HSE06 hybrid DFT run on rutile SnO2 in P42/mnm, Zn on Sn's site next to a vacancy of O, in its lowest form at each charge (remark: the supercell may bias an open shell's anisotropy; a charge isn't stable at this strain; not checked against measurements) finished: ε(+2/+1) − E_VBM at -2% biaxial (001) strain = 0.661 eV